| compound | symmetry | system | experiment | method | calculated band gap [eV] |
|---|---|---|---|---|---|
| manganese(II) oxide | Cmc2₁ | biaxially strained by -1% in the (001) plane | unstrained MnO (manganosite, Fm-3m): band gap 3.6 eV | r2SCAN+rVV10 | 0.58 |